Simulation summary

When MoPd6Al (P4/mmm) is calculated with DFT (r2SCAN), the density of states within about 0.2 eV of the Fermi energy is 0.474 states/eV per atom, the spin polarization around the Fermi energy is 56.58 % and the largest local magnetic moment (spin contribution) is 1.079 μB.

We ran optPBE-vdW on SbSe (P-3m1) and found that its mean atomic volume is 29 A^3/atom.

We ran r2SCAN+SOC on Ta2Pt3 (Fmmm) and found that its density of states within about 0.4 eV of the Fermi energy is 0.550 states/eV per atom.

When LuLaC2 (R-3m) is calculated with r2SCAN+rVV10 (remark: doubtful), the average Fermi velocity is 3.089 10⁵ m/s.